{"formula": "GeBi2Te4", "sg": "R-3m, rhombohedral", "case": "indium replacing bismuth, substitution level 1/8", "xc": "DFT-LDA", "theoretical maximum bandgap in the neighbourhood of the Fermi energy [eV]": 0.491, "theoretical ε(lowest unoccupied) − ε(highest occupied) [eV]": 0.491, "experiment": "undoped GeBi2Te4 (R-3m): band gap 0.18 eV"}
{"formula": "Pd2In3", "sg": "P-3m1, trigonal", "case": "manganese replacing palladium, substitution level 1/12", "xc": "HISS", "remark": "doubtful", "mean density of states in a window of roughly ±0.4 eV centred on EF [states/eV per atom]": 0.241, "spin polarization near the Fermi level [%]": 1.47}